Calculated properties

Zn at the Cu(111)/bcc Ta(110) coincidence interface, most stable site, one solute atom per 0.78 nm², matched at 14:10 surface cells, rotated by 10.2°, Ta strained by 3.1% and -2.7% by r2SCAN meta-GGA (remark: an idealized interface, with no sites tried inside the Ta) → distance from the Zn solute to the nearest Cu atom 2.50 angstrom, Q_Bader(Zn solute) 0.23 e, Zn solute Voronoi volume 12.1 Å³
a-In–Ga–Zn–O with cation ratio In:Ga:Zn = 3:1:2, O atom (bonded to 1 In and 3 Zn; 2.68 Å from the defect) at an O vacancy (charge 0; the missing O was bonded to 1 In, 1 Ga and 2 Zn; nearest metals Ga at 1.7 Å, In at 1.9 Å, Zn at 2.4 Å, Zn at 2.9 Å and Zn at 2.9 Å) by r2SCAN meta-GGA (remark: not checked against measurements; a learned potential made the glass; includes a lasting rearrangement of the glass; with the core hole its sign may differ) → initial-state contribution to the O 1s binding energy shift from the average over O atoms in the defect-free film 0.44 eV, initial-state contribution to the O 1s binding energy shift, referenced to the same atom with no defect present 0.14 eV